Calculated properties

Sr4Sb2S (Cmce) / r²SCAN+rVV10 / calculated band gap 1.37 eV
Ta3Mo3B4 (Amm2) / r²SCAN / average QTAIM charge of Ta 1.32 e / average QTAIM charge of Mo 0.31 e / average QTAIM charge of B -1.22 e
Ag3F4 (P6_3/m) / r²SCAN / 4d orbital population per Ag atom (occupied states) 9.7 / occupied Ag 4d band center relative to the Fermi level -1.96 eV / 2p orbital population per F atom (occupied states) 5.7 / occupied F 2p band center relative to the Fermi level -4.15 eV
Ba2FeInO5 (Cmc21) / r²SCAN+U / 5p orbital population per Ba atom (occupied states) 5.9 / centroid of the occupied Ba 5p PDOS (E_VBM = 0) -10.41 eV / 3d orbital population per Fe atom (occupied states) 5.8 / centroid of the occupied Fe 3d PDOS (E_VBM = 0) -4.96 eV / 5s orbital population per In atom (occupied states) 0.7 / centroid of the occupied In 5s PDOS (E_VBM = 0) -4.38 eV
EuPt4Ag (F-43m) / r²SCAN / volume per atom 18.2 Å^3/atom
CdPt(PO4)2 (C2/m) / r²SCAN+SOC / spin-orbit-induced spin splitting in the valence band 0.00 meV / spin-splitting parameter α of the valence band 0.00 eV Å / CB spin splitting 0.00 meV / CB spin-splitting coefficient α 0.00 eV Å
Nb5Pt4Zn (P4/mmm) / r²SCAN / interband contribution to ε2 at 0.5 eV 50 / interband contribution to ε2 at 0.75 eV 33 / interband contribution to ε2 at 1 eV 32 / interband contribution to ε2 at 1.25 eV 35 / interband contribution to ε2 at 1.5 eV 38 / interband contribution to ε2 at 2 eV 28
NiTiWO6 (P-31c) / r²SCAN+U / me* (DOS) 10 m_e / effective conduction band density of states (300 K) 8.5e+20 cm⁻³ / energy offset of the next same-spin conduction band 0.05 eV / hole mass 3.4 m_e / mdh* 9.5 m_e / effective density of states in the valence band at 300 K 7.4e+20 cm⁻³
ScPd2Pt5 (I4/mmm) / r²SCAN / interband contribution to ε2 at 3 eV 13 / interband contribution to ε2 at 5 eV 7.4
NiPt2Zn (Cmmm) / r²SCAN / magnitude of e²qQ/h at the Zn site 6.92 MHz / highest zero-field quadrupole resonance frequency of the Zn nuclei 1.95 MHz
Pd2AgSe (Cmcm) / r²SCAN / volume-normalized absorption cross section of a small nanosphere in water (400–700 nm) 22 μm²/μm³ / volume-normalized absorption cross section of a small nanosphere in water (700–1350 nm) 6.1 μm²/μm³
Nb6VFe (I4/mmm) / r²SCAN / D(EF) 0.87 per eV per atom
Sr2UN3 (Fddd) / r²SCAN / magnitude of the U spin magnetic moment with spin-orbit coupling 0.87 μB
HfNbZn (Amm2) / r²SCAN (remark: metallic, and in good metals electrons carry most of the heat) / bulk modulus divided by modulus of rigidity 4.75 / compressional wave velocity 4.00 km s⁻¹ / transverse speed of sound 1.62 km s⁻¹ / average sound velocity 1.84 km s⁻¹ / θD 209 K / minimum lattice thermal conductivity κ_min 0.59 W/(m·K)
MgCdMnTe3 (P3m1) / r²SCAN+rVV10 / 5p orbital population per Te atom (occupied states) 5.1 / centroid of the occupied Te 5p PDOS (E_VBM = 0) -1.97 eV
Y2PdGa2 (P4/mbm) / r²SCAN / interband contribution to ε2 at 3 eV 11 / interband contribution to ε2 at 5 eV 8.1